First-principles data

With MVS, we obtain for tetragonal Ru2PtGa3 in P4/mmm, no. 123 a density of states within about 0.4 eV of the Fermi energy of 0.421 states/eV per atom. Calculations on a neutral Ni monovacancy in tetragonal FePt2Ni in P4/mmm, no. 123 (32-atom cell, from the pure elements) with PET-OMat-S (machine-learned potential) yield a formation energy of 1.4 eV. With HSE, we obtain for Mg2CdSe2Te in Cmc21 a calculated E_gap of 2.8 eV. Calculations on tetragonal Cu2SiTe4 in P-42m, no. 111 with LDA yield a density of states within about 0.4 eV of the Fermi energy of 0.653 states/eV per atom. With GAM, we obtain for Al-site Sn in cubic ScCu4Al in F-43m, no. 216 (1 in 4) a ΔE_sub of -0.3 eV. With PBEsol+DMFT, we obtain for trigonal Ba3NbFe2O9 in P-3m1, no. 164 a largest lasting magnetic moment of any d shell in the paramagnetic regime of 4.275 μB and a max. d-shell μ_inst of 4.365 μB. With vdW-DF-cx, we obtain for the (001) surface of IrSbTe in P213 (6.4 Å film) (remark: doubtful: it includes the strain energy of another functional's geometry) a specific surface energy of 1.2 J/m2. With r²SCAN, we obtain for Mg4Ta3TiN8 in R-3m a density of states within about 0.4 eV of the Fermi energy of 0.270 states/eV per atom.